When amorphous gallium germanium tin oxide (Ge/(Ga+Ge+Sn) = 0.2, Sn/(Ga+Ge+Sn) = 0.2) is calculated with r²SCAN with HSE06's shift (remark: a learned potential made the glass), the RI at 633 nm is 1.916. When a-IZO (In:Zn = 82:18) is calculated with r²SCAN with HSE06's shift (remark: a learned potential made the glass), the RI at 633 nm is 2.177. When a-AlLaSiON (32.1 at.% Al, 6.3 at.% La, 3.8 at.% Si, 42.7 at.% O and 15 at.% N) is calculated with r²SCAN with HSE06's shift (remark: a learned potential made the glass), the RI at 633 nm is 1.864. When amorphous indium tin aluminum gallium oxide (Sn/(In+Sn+Al+Ga) = 0.24, Al/(In+Sn+Al+Ga) = 0.21, Ga/(In+Sn+Al+Ga) = 0.17) is calculated with r²SCAN with HSE06's shift (remark: a learned potential made the glass), the RI at 633 nm is 1.981. We ran r²SCAN with HSE06's shift on amorphous indium gallium tin zinc oxide (Ga/(In+Ga+Sn+Zn) = 0.19, Sn/(In+Ga+Sn+Zn) = 0.18, Zn/(In+Ga+Sn+Zn) = 0.14) (remark: a learned potential made the glass) and found that its RI at 633 nm is 2.084. We ran r²SCAN with HSE06's shift on a-AlLaMgON (31.5 at.% Al, 9.1 at.% La, 5 at.% Mg, 31 at.% O and 23.4 at.% N) (remark: a learned potential made the glass) and found that its RI at 633 nm is 1.991. When a-ITZO (Zn:In:Sn = 62:27:11) is calculated with r²SCAN with HSE06's shift (remark: a learned potential made the glass), the RI at 633 nm is 2.139. When amorphous Zn40In39Al21 oxide is calculated with r²SCAN with HSE06's shift (remark: a learned potential made the glass), the RI at 633 nm is 1.995.